Simulation summary

[r2SCAN+rVV10] Si(100)-p(2×2) (clean, buckled dimers), gain peak (mostly the antisymmetric deformation of CH3 bonded to N) in the infrared difference spectrum (after less before, reacting groups only, field normal to the surface, 20 cm-1 line width) of the step HfCp(NMe2)3 → Hf(C5H5)(NMe2)2* + NMe2*, 1.2 nm² cell (remark: not checked against measurements; the product may have lower forms): IR intensity gain per cell, expressed as a single line of equal peak height = 5.5 km/mol